Calculated properties

Within r²SCAN+rVV10, LiI (110) [Fm-3m] on ZrSiO4 (100) [I41/amd] is found to have a work of separation of 0.97 J m⁻², a minimum interfacial distance of 1.86 angstrom and a dipole-induced potential shift at the interface of 0.02 eV.
AlSb (110) [F-43m] on CdZnTe2 (100) [P-4m2] [zincblende (110)], lattice match 2 was studied in r²SCAN+rVV10, where its work of separation equals 1.13 J m⁻², its minimum distance across the interface equals 2.62 angstrom and its dipole-induced energy shift at the interface equals 0.06 eV.
LaRu2 (100) [Fd-3m] on Hf3Te2 (001) [I4/mmm] was studied in r²SCAN+rVV10, where its work of separation equals 1.36 J m⁻², its minimum interfacial distance equals 2.65 angstrom and its work function difference (LaRu2 minus Hf3Te2) equals -0.39 eV.
Bi2TeO6 (110) [Cmce] on Nd2O2S (0001) [P-3m1] was studied in r²SCAN+rVV10, where its work of separation equals 1.26 J m⁻², its minimum interfacial distance equals 1.96 angstrom and its dipole-induced potential shift at the interface equals 0.58 eV.
LaCd (111) [Pm-3m] on CaCO3 (10-14) [R-3c] was studied in r²SCAN+rVV10 (remark: this method failed a lab check: work of separation), where its work of separation equals 0.84 J m⁻².
Within r²SCAN+rVV10, BaO2 (001) [I4/mmm] on NaMgF3 (010) [Pnma] is found to have a work of separation of 1.08 J m⁻², a minimum interfacial distance of 2.06 angstrom and a dipole-induced potential shift at the interface of -0.63 eV.
TiGe2 (010) [Fddd] on Ba5Sb4 (201) [Cmce] was studied in r²SCAN+rVV10 (remark: this method failed a lab check: work of separation), where its work of separation equals 1.20 J m⁻².
Within r²SCAN+rVV10, ThTe (111) [Pm-3m] on CaIn2P2 (0001) [P63/mmc] (remark: this method failed a lab check: work of separation) is found to have a work of separation of 2.22 J m⁻².
Within r²SCAN+rVV10, CdS (110) [F-43m] on BN (0001) [P63/mmc] is found to have a work of separation of 0.24 J m⁻², a minimum interfacial distance of 3.34 angstrom and a dipole-induced potential shift at the interface of 0.31 eV.
Within r²SCAN+rVV10, LaPt2 (100) [Fd-3m] on V3Sb (100) [Pm-3n] is found to have a work of separation of 3.14 J m⁻², a minimum interfacial distance of 2.54 angstrom and a work function difference (LaPt2 minus V3Sb) of -0.09 eV.
ZnTe (110) [F-43m] on InP (110) [F-43m] was studied in r²SCAN+rVV10, where its work of separation equals 1.29 J m⁻², its minimum distance across the interface equals 2.32 angstrom and its dipole-induced energy shift at the interface equals 0.02 eV.
the CoSi2 (111)/Cu3Au (111) interface was studied in r²SCAN+rVV10, where its work of separation equals 2.85 J m⁻², its effective work of adhesion min(W_sep, 2γ_metal) equals 2.85 J m⁻² and its vertical distance across the interface equals 1.86 angstrom.